Computed values

Compound & Symmetry & Case & Theory & Result \\
\hline
ordered KTa₀.₅Nb₀.₅O₃ & R3m, #160 & -3% biaxial strain in the (11-20) plane & DFT-LDA & energy difference ΔE with respect to the unstrained lattice 31.66 meV atom⁻¹; mean in-plane stress σ∥ (positive = tensile) -13.99 GPa \\
titanium dioxide-II & Pbcn, #60 & -1.5% biaxial strain in the (001) plane & GFN1-xTB (tight binding) & energy difference ΔE with respect to the unstrained lattice 3.212 meV atom⁻¹; mean in-plane stress σ∥ (positive = tensile) -3.815 GPa \\
ordered Mg₀.₅Zn₀.₅O & Pmn2₁, #31 & +0.8% biaxial strain in the (001) plane & AM05 & energy difference ΔE with respect to the unstrained lattice 0.734 meV atom⁻¹; mean in-plane stress σ∥ (positive = tensile) 1.228 GPa \\
cubic hafnium pyrovanadate & Pa3̄, #205 & +1.6% biaxial strain in the (111) plane & PET-OMat-S (machine-learned potential) & energy difference ΔE with respect to the unstrained lattice 3.344 meV atom⁻¹; mean in-plane stress σ∥ (positive = tensile) 1.916 GPa \\
Ba₂NbS₆Ti & P3̄m1, #164 & -0.8% uniaxial strain along [1-100] & GGA-PBEsol & energy difference ΔE with respect to the unstrained lattice 0.411 meV atom⁻¹; uniaxial stress σ (positive in tension) -0.635 GPa \\
ordered W₀.₅Mo₀.₅N & P6₃/mmc, #194 & +3% uniaxial strain along [1-100] & MACE-MPA-0 (machine-learned potential) & energy difference ΔE with respect to the unstrained lattice 14.36 meV atom⁻¹; uniaxial stress σ (positive in tension) 14.89 GPa \\
silica & C222₁, #20 & +1% biaxial strain in the (001) plane & non-SCC DFTB (tight binding) & energy difference ΔE with respect to the unstrained lattice 0.650 meV atom⁻¹; mean in-plane stress σ∥ (positive = tensile) 0.754 GPa \\
B20 cobalt monosilicide & P2₁3, #198 & -2% biaxial strain in the (001) plane & PET-MAD-S 1.6 (machine-learned potential) & energy difference ΔE with respect to the unstrained lattice 11.03 meV atom⁻¹; mean in-plane stress σ∥ (positive = tensile) -8.762 GPa \\
cubic cadmium sulfide & F4̄3m, #216 & +3% biaxial strain in the (111) plane, other dimensions held & SevenNet-l3i5 (machine-learned potential) & energy difference ΔE with respect to the unstrained lattice 17.05 meV atom⁻¹; mean in-plane stress σ∥ (positive = tensile) 3.284 GPa \\
antipolar orthorhombic hafnium oxide & - & +1.6% biaxial strain in the (100) plane, other dimensions held & SevenNet-0 (machine-learned potential) & energy difference ΔE with respect to the unstrained lattice 7.521 meV atom⁻¹; mean in-plane stress σ∥ (positive = tensile) 6.428 GPa \\
copper diphosphide & P2₁/c, #14 & +1% biaxial strain in the (010) plane & GGA-PBE & energy difference ΔE with respect to the unstrained lattice 1.237 meV atom⁻¹ \\
CdSe₃Te₄Zn₆ & R3m, #160 & +3% biaxial strain in the (0001) plane, other dimensions held & GGA-PBEsol & energy difference ΔE with respect to the unstrained lattice 16.10 meV atom⁻¹; mean in-plane stress σ∥ (positive = tensile) 3.204 GPa \\
IGZO & R3m, #160 & +1% biaxial strain in the (0001) plane & GGA-PBEsol & energy difference ΔE with respect to the unstrained lattice 1.757 meV atom⁻¹; mean in-plane stress σ∥ (positive = tensile) 2.540 GPa \\
FeNi₆Os & C2/m, #12 & -3% biaxial strain in the (001) plane & MACE-MPA-0 (machine-learned potential) & energy difference ΔE with respect to the unstrained lattice 27.31 meV atom⁻¹; mean in-plane stress σ∥ (positive = tensile) -13.01 GPa \\
cesium sodium indium chloride & Fm3̄m, #225 & +0.8% biaxial strain in the (001) plane & PET-OMAD-S+D3(BJ) (machine-learned potential) & energy difference ΔE with respect to the unstrained lattice 0.622 meV atom⁻¹; mean in-plane stress σ∥ (positive = tensile) 0.439 GPa \\
α-aluminum fluoride & - & +3% biaxial strain in the (0001) plane, other dimensions held & GGA-PBEsol & energy difference ΔE with respect to the unstrained lattice 3.617 meV atom⁻¹ \\